| Formula | Symmetry | Method | n(589 nm) at 17° from the a axis | Refractive index (589 nm, 20° from c) | n_b(589 nm) |
|---|---|---|---|---|---|
| thallium beryllium bromide TlBeBr3 | C2/m | r²SCAN shifted to the HSE06 gap with spin–orbit coupling | 2.06 | 2.10 | 2.10 |